cubic Ru (space group Fm-3m, no. 225), stretched along [100] with all other stress components relaxed to a constant 2 GPa hydrostatic tension, stress and strain in excess of their hydrostatic values | r2SCAN (remark: past the first instability in r2SCAN) | enthalpy per atom at 22.5% tensile strain relative to zero strain: 543.6 meV atom⁻¹ | enthalpy per atom at 25% tensile strain relative to zero strain: 635.3 meV atom⁻¹ | enthalpy per atom at 27.5% tensile strain relative to zero strain: 725.1 meV atom⁻¹ | enthalpy per atom at 30% tensile strain relative to zero strain: 813.1 meV atom⁻¹
cubic NiAl (space group Pm-3m, no. 221), (110)[001] shear at a constant hydrostatic pressure of 4 GPa, other stress components relaxed, stress and strain relative to the hydrostatic state | r2SCAN | strain enthalpy ΔH at shear strain γ = 1.4%: 1.0 meV atom⁻¹ | strain enthalpy ΔH at shear strain γ = 3.5%: 6.2 meV atom⁻¹ | strain enthalpy ΔH at shear strain γ = 7%: 24.6 meV atom⁻¹ | strain enthalpy ΔH at shear strain γ = 10.5%: 54.2 meV atom⁻¹ | strain enthalpy ΔH at shear strain γ = 14%: 92.9 meV atom⁻¹ | strain enthalpy ΔH at shear strain γ = 17.5%: 138.7 meV atom⁻¹